DFT results

Vanadium (V, which isn't a vacancy) on Zr's site in monoclinic ZrO2 (P21/c) (charge +2, spin 1/2, about C1 symmetry, nucleus: V with 6 O at 1.71 to 2.35 Å, part of the defect, 2.86 Å from the atom with the most spin) was studied in r2SCAN on HSE06 geometries (remark: transition-metal guests' couplings missed their lab check; a lower, rearranged state exists), where its A_iso(⁵¹V) equals -3.43 MHz and its vanadium-51 axial hyperfine parameter b (with A∥ = a + 2b) equals 1.02 MHz. An S atom (in SH; bonded to H, and to 2 Ga of the surface) of reacted H2S (split into SH (on Ga) and H (on O)) on beta-Ga₂O₃ (010) (clean surface) (surface concentration Γ = 0.73 nm⁻²) was studied in PBEsol ΔSCF on r2SCAN+rVV10 geometries (remark: its lab check passed, but had no case like this; the surface is metastable, as it has a lower form; other products may be lower), where its S 2p3/2 BE (vs. E_vac of the adsorbate-free surface, one-point calibration to experiment) equals 168.98 eV. Within r2SCAN ΔSCF on r2SCAN+rVV10 geometries, a Zn atom (bonded to 2 C, and to O of the surface) of intact adsorbed ZnEt2 on OH-terminated amorphous InGaZnO₄ (6.9 OH nm⁻²) (surface concentration Γ = 0.43 nm⁻²) (remark: its lab check passed, but had no case like this; one small patch, and a learned potential made the glass; the surface is metastable, as it has a lower form; its calibration, in a metal, may not carry over) is found to have a Zn 2p3/2 BE (vs. E_vac of the adsorbate-free surface, one-point calibration to experiment) of 1026.44 eV. the gas-phase dissociation Hf(NHtBu)(OMe)3⁻ → Hf(OMe)3 + NHtBu⁻ was studied in ωB97M-V//ωB97X-D3(BJ) (remark: not checked against measurements; the ion is at best metastable), where its ΔE_diss(0 K) equals 2.94 eV. Within DD-PBE0 on r2SCAN+rVV10 geometries, Ca/Hf co-doped BaTiO₃ perovskite (4 Ca replacing Ba and 4 Hf replacing Ti per 8 f.u.) (P1, one SQS, σ_ij = 0) (remark: not checked against measurements) is found to have a calculated band gap of 4.38 eV. Within BEEF-vdW on rescaled rev-vdW-DF2 geometries, outward diffusion of C at the Ru(10-11) surface (1.5 C atoms/nm², from its most stable site up to 2.15 Å deep to that on the surface) (remark: the same calculation in rev-vdW-DF2 missed its lab check) is found to have an overall barrier height excluding zero-point energy of 0.03 eV. adsorbed N₂H₄ on rutile SnO₂(110) after fluorination to 4.7 terminal plus 4.7 bridging F per nm² (adsorbed without dissociation, 0.78/nm²) was studied in r2SCAN+rVV10, where its adsorbate charge state from Bader charge analysis (net charge, electron gain negative) equals 0.37 e and its E_vac(after adsorption) − E_vac(before adsorption) equals -0.76 eV. Within r2SCAN ΔSCF on r2SCAN+rVV10 geometries, a C atom (in C2H7NSSb; bonded to 3 H and N; one of 2 alike) of the adsorbed product of the step O-Sb(NMe2)2* + H2S → O-Sb(NMe2)(SH)* + HNMe2 (earlier: Sb(NMe2)3 binds at O-H and loses NMe2 as HNMe2) on α-cristobalite SiO₂(101) with 4.9 Q³ silanols/nm² (surface concentration Γ = 0.61 nm⁻²) (remark: not checked against measurements; the product may have lower forms; less sure, as electrons probably drifted into a level that the hole pulls down) is found to have a core-level C 1s binding-energy shift (relative to C bonded to 3 H and N in gaseous Sb(NMe2)3) of 0.53 eV and a final-state (screening) part of the C 1s shift (relative to C bonded to 3 H and N in gaseous Sb(NMe2)3) of -0.47 eV. The hydrogen-titanium pair (Hᵢ–Ti_{Hf}) in polar orthorhombic HfO₂ (Pca2₁) (charge +2, C1 symmetry, local vibrational mode: the 2nd highest of 3, a bend or wag of H across its bond to O) was studied in r²SCAN, where its wave number within the harmonic approximation equals 982 cm^-1 and its ω_harm (¹⁶O→¹⁸O, one O at 0.97 Å from defect H) equals 980 cm^-1. Within PW6B95-D3(BJ)//ωB97X-D3(BJ), the product complex of the gas-phase silylation Ru(acac)2(CO)2 + SiH2Cl2 → Ru(SiHCl2)(acac)(CO)2 + Hacac (singlet; Hacac: acetylacetone (enol), acac: acetylacetonate) (remark: not checked against measurements) is found to have a 298 K enthalpy referenced to the isolated reactants of -73.6 kJ mol⁻¹. Within ωB97M-V/SMD//B3LYP-D4, H₃PO₄-induced rupture of the Zn–O bond of Zn(OH)(H₂O)₂–OIn(OH)₂(H₂O) in aqueous medium (cluster representing an oxide of In, Ga, Zn or Sn, like IGZO or ITO) (plus 3 explicit H2O, etchant conc. 1 M, route beginning with attachment of the incoming group to the metal) (remark: this method missed its lab check; a lower path may exist; the metal has fewer neighbors than in many solids, so may react far more easily than its film; the metal may hold too few waters; ωB97M-V's barriers on metals are below measured ones; forms with a further bridge, which can be much lower, were left out) is found to have a gas-phase electronic contribution to ΔG‡ at 25 °C of 59.4 kJ mol⁻¹, a continuum solvation contribution to the Gibbs energy of activation at 25 °C of -14.6 kJ mol⁻¹, a ΔZPVE term in ΔG‡ (25 °C) of -10.4 kJ mol⁻¹, a thermal enthalpy term in the activation free energy at 25 °C of 0.9 kJ mol⁻¹ and a contribution of the entropy of activation to ΔG‡ at 25 °C (−TΔS‡) of -2.6 kJ mol⁻¹. Within r²SCAN, magnesium segregated at the Cu(111)∥Al-terminated wz-AlN(0001) coincidence interface (one solute atom per 0.72 nm², with AlN strained -2.2% and -2.2% to fit a 13:9 surface-cell match at 13.9° rotation) (remark: not checked against measurements; an idealized interface, with no sites tried inside the AlN; the conductor would break within itself first; includes a transfer of charge that parted faces wouldn't have) is found to have a surface segregation energy E_seg^surf relative to substitution in bulk Cu, solute on the AlN fracture surface (negative if bound) of 0.09 eV. Within RPBE//r2SCAN+rVV10, the reaction Cu* + Br* + HCl(g) → Cu vacancy + CuCl(g) + HBr(g) at a top Cu atom (originally bonded to 3 Br) on CuBr(110) (1.78 nm² cell) (remark: r2SCAN+rVV10 missed its lab check on which materials etch; the whole slab distorted, so it may not be the real surface) is found to have an overall reaction energy per atom removed of 1.77 eV. Within optB88-vdW//rev-vdW-DF2, CH₃CH₂O on EtCp-precovered Ir(111) (1.9 EtCp/nm²) (supercell area of 1.61 nm²) (remark: the same calculation in rev-vdW-DF2 missed its lab check on clean surfaces) is found to have a ΔE_f (vs. CH₄(g), H₂O(g), H₂(g)) of 1.40 eV. Within RPBE//rev-vdW-DF2, Al(CH3CH(CH2)CH3)3 adsorbed on Al/Sc-terminated Al3Sc(111) precovered with 2.5 (Cp) per nm² (supercell area of 2.03 nm²) (remark: the same calculation in rev-vdW-DF2 missed its lab check on clean surfaces; it binds differently on the clean surface) is found to have a ΔE_ads relative to the clean surface (positive = weaker adsorption) of 0.45 eV. Within r²SCAN, Be/Ge co-doped rocksalt AlN with 12.5% Be and 12.5% Ge on the cation sites (stress-free, Al₃₆Be₆Ge₆N₄₈ SQS supercell, one configuration) (remark: not checked against measurements) is found to have a lattice parameter a of 4.043 Å.